At the HSE06-D3(BJ)//r2SCAN+rVV10 level, the etch step (*N)2(*NH)Si(OH) + HF(g) → (*N)2SiF(OH)···*NH2 (HF adding across the Si-N back bond (to *NH)) on β-Si3N4(0001) with 6.0 OH and 6.0 NH per nm² (1.50 nm² cell) (remark: r2SCAN+rVV10 missed its lab check on barriers; the surface is metastable, as it has a lower form) shows an Ea (reverse) of 0.20 eV.

According to RPBE, the Ga2In≡As• dangling-bond center near the Al2O3/In0.5Ga0.5As(110) interface (1.1 Å into the In0.5Ga0.5As from interface 2, the lower (110) face of In0.5Ga0.5As against Al2O3, total charge 0, reaction: As-H → bare As + H in a nearby bond) (remark: one path at one site in one model; the products have a lower arrangement; not checked against measurements) has an ETS − EFS of 0.28 eV and a total-energy change from initial to final state of 0.48 eV.

At the HISS level, Si dangling-bond defect of the Si_2O≡Si type near the interface of HfO2 on Si(001) (0.4 Å into the Si from interface 1, the upper (001) face of Si against HfO2, total charge 0, reaction: Si-H + H′2 → Si-H′ + HH′) (remark: one path at one site in one model; the products have a lower arrangement; the same calculation in HSE06 missed its lab check) shows an ETS − EFS of 2.09 eV and a total-energy change from initial to final state of 0.15 eV.

At the rev-vdW-DF2//r2SCAN+rVV10 level, the etch step SOCl2(g) → Cl (on 4 Sr) + SOCl (on 1 O and 3 Sr), with the surface's Ti-O, Sr-O, Sr-O and Sr-O parted (SOCl2 breaking its S-Cl bond) on pristine SrO-terminated (001) facet of SrTiO3 in its tetragonal phase (surface unit cell of 1.21 nm²) (remark: not checked against measurements; a higher saddle may lie on the way; a lower path may exist; the path starts from an adduct; the saddle covers only a later part of the step; the saddle covers only part of the step; the saddle may be that of another motion) shows an Eb,rev of 0.98 eV.

At the rev-vdW-DF2//r2SCAN+rVV10 level, the etch step *InCl + HCl(g) → *InCl-Cl + H (on 1 P), where Cl is shared with In (HCl splitting its H-Cl bond; once the site has reacted with 1 HCl) on bare InP(110) (1.47 nm² cell) (remark: not checked against measurements; a higher saddle may lie on the way; the product is barely a minimum; the saddle covers only a later part of the step; the saddle covers only part of the step) shows an Eb,rev of 0.01 eV.

At the RPBE//r2SCAN+rVV10 level, the reaction BH3(g) → BH2* + H* (dissociative adsorption) at the two atoms of one dimer (bare Si and bare Si) on otherwise Cl-terminated Si(001)-(2×1) (surface cell area 2.36 nm²) (remark: r2SCAN+rVV10 missed its lab check on barriers; a higher saddle may lie on the way; the saddle covers only a later part of the step; the saddle covers only part of the step) shows an energy barrier of the reverse step of 0.06 eV.

According to HISS, an O vacancy close to the o-HfO2(100)/a-SiO2 heterointerface (3.0 Å into the orthorhombic HfO2 from interface 1, total charge 0, reaction: among the atoms of the O vacancy + H2, a step that breaks Hf-H and forms Hf-H and Hf-H) (remark: one path at one site in one model; a more direct path may be much lower; a doubtful saddle; no saddle lies above both ends; not checked against measurements) has an ETS − EFS of 0.67 eV.

According to HISS, an O vacancy near the interface of Al2O3 on In-terminated InP(001) (0.1 Å into the amorphous Al2O3 from interface 1, the upper cation-terminated (001) face of InP against Al2O3, total charge +2, reaction: H in the O vacancy + H on a nearby anion → the vacancy + H2) (remark: one path at one site in one model; not checked against measurements) has an ETS − EFS of 0.89 eV.

At the HSE06-D3(BJ)//r2SCAN+rVV10 level, the etch step *OH + *OH → *O + H2O(g) (H2O forming from OH and a neighbouring OH; once the site has reacted with 2 HF) on bare α-Al2O3(1-102) (1.22 nm² cell) (remark: not checked against measurements; the initial surface may have a lower form; the product is barely a minimum) shows a reverse barrier from the adsorbed products of 0.03 eV.

At the HSE06-D3(BJ)//r2SCAN+rVV10 level, the etch step *Ga + *NH2 + HF(g) + HF(g) → *Ga-F + HF(g) + NH3(g) (HF turning NH2 into NH3, with a second HF as the proton's relay) on GaN(0001) with NH2 (θ = 0.75) and NH3 (θ = 0.25) coadsorbed on separate surface Ga atoms (surface unit cell of 1.05 nm²) (remark: not checked against measurements; a barrierless path may exist; a higher saddle may lie on the way; the polar slab has an unscreened field; the saddle covers only a later part of the step; the saddle covers only part of the step) shows a reverse barrier from the adsorbed products of 0.18 eV.

At the HISS level, a Si dangling bond back-bonded to three O atoms near the interface of SiO2 on Si0.75Ge0.25(110) strained to Si (4.3 Å into the amorphous SiO2 from interface 2, total charge 0, reaction: Si-Cl + H2O → Si-OH + HCl) (remark: one path at one site in one model; an end point may not be fully relaxed; not checked against measurements) shows an ETS − EFS of 0.57 eV.

At the ωB97M-V//r2SCAN+rVV10 level, the reaction HfCl4 → HfCl3* + Cl* (dissociative adsorption) on bare α-quartz SiO2(0001), closed by siloxane bridges (surface cell area 1.44 nm²) (remark: r2SCAN+rVV10 missed its lab check on barriers; a lower path may exist; another bond may react more easily; may be largely strain; the saddle may be that of another motion) shows an energy barrier of the reverse step of 0.52 eV.

According to RPBE, a germanium dangling bond with two Si back-bonds and one Ge back-bond near the SiO2/Si0.5Ge0.5(001) interface, Si0.5Ge0.5 relaxed (0.5 Å into the Si0.5Ge0.5 from interface 2, total charge 0, reaction: Ge-H + HF → Ge-F + H2) (remark: one path at one site in one model; the products have a lower arrangement; not checked against measurements) has an ETS − EFS of 0.90 eV and a total-energy change from initial to final state of 0.34 eV.

According to HSE06-D3(BJ)//r2SCAN+rVV10, the reaction SiH3* + H* → SiH2* + H2(g) (elimination from an adsorbed fragment; the group's H leaves with the other site's H) at the two atoms of one dimer (Si-SiH3 and Si-H) on otherwise H-covered 3C-SiC(001)-2×1 (1.52 nm² cell) (remark: not checked against measurements; the path's product lies well above the lowest) has a reverse barrier from the adsorbed products of 0.16 eV.

At the rev-vdW-DF2//r2SCAN+rVV10 level, the etch step Cl(g) → Cl (on its neighbour Si), with none of the surface's bonds parted (the first reaction of Cl• near the Si-Si back bond of (*Ge)(*GeCl)(*Si)SiCl) on (100)-(2×1) Si0.5Ge0.5 with one Cl on each dimer atom (surface unit cell of 1.22 nm²) (remark: r2SCAN+rVV10 missed its lab check on barriers; another bond may react more easily; its electronic state is in doubt; one random arrangement of the alloy; semilocal DFT tends to lower or remove radicals' barriers; the etchant has already bound at the start; the saddle covers only part of the step; the saddle may be that of another motion) shows an Eb,rev of 0.02 eV.

At the RPBE//r2SCAN+rVV10 level, the reaction Zn(C2H5)2(g) + NH2* → NH(ZnC2H5)* + C2H6(g) (exchange with a surface group; the two bonds swap partners) at a surface Al atom on AlN(10-10) slab, otherwise clean (an adjacent N capped with H, A_cell = 1.23 nm²) (remark: not checked against measurements; a barrierless path may exist; a higher saddle may lie on the way; a lower path may exist; the saddle covers only a later part of the step; the saddle covers only part of the step) shows a reverse barrier from the adsorbed products of 0.50 eV.

At the RPBE//r2SCAN+rVV10 level, the reaction O-BCl2* + H2O → O-BCl(OH)* + HCl (co-reactant's ligand exchange; following O-H* + BCl3 → O-BCl2* + HCl; the grafted B is bonded to two O of the surface) on monoclinic HfO2(-111) bearing 2.3 terminal OH and 2.3 bridging OH per nm² (hydroxylated) (1.31 nm² surface cell) (remark: r2SCAN+rVV10 missed its lab check on barriers; other bonds change too; the barrier may be largely the molecule's release from another site; the reference surface relaxed to a lower form) shows a reverse barrier from the adsorbed products of 0.61 eV.

According to r2SCAN+rVV10, a Sb_2O≡Ga• centre near the interface of Al2O3 on Ga-terminated GaSb(001) (0.2 Å into the GaSb from interface 1, the upper cation-terminated (001) face of GaSb against Al2O3, total charge 0, reaction: Ga• + HF → Ga-F + H) (remark: one path at one site in one model; the released atom ends up bonded, not free; an end point may not be fully relaxed; a higher saddle may be missing; more than one step, with one saddle converged; the path dips below its end; the products have a lower arrangement; not checked against measurements) has an ETS − EFS of 0.95 eV.